Rh<sub>3</sub>Al<sub>4</sub> (R-3m, #166) was studied in r2SCAN meta-GGA, where its lattice parameter a equals 4.186 Å, its c equals 20.21 Å, its volumetric mass density equals 6.769 g/cm3 and its mean nearest-neighbour (NN) spacing equals 2.514 Å. Within DFT-LDA, Ba2NbMoO6 (Fm-3m) (at 10 GPa) (remark: not the ground state) is found to have a theoretical energy band gap of 0.00 eV.